Computed values

PBEsol+DMFT predicts that the (100) surface of LaPdRhSi$_{2}$ in I$\bar{4}$m2, #119 (4.1 Å film) has a calculated energy gap of 0.00 eV.